DFT results

ordered In₀.₅Ga₀.₅As (space group P3m1), -3% (10-10) biaxial strain by PBEsol+D3(BJ) -> strain energy 18.05 meV per atom, mean in-plane normal stress in the tension-positive convention -3.969 GPa
yttrium cobalt nickel phosphide (Y₂CoNi₂P₅) (space group Ibam) by DFT-PBE -> unit cell dimension a 9.097 Å, lattice parameter b 10.76 Å, c lattice constant 6.065 Å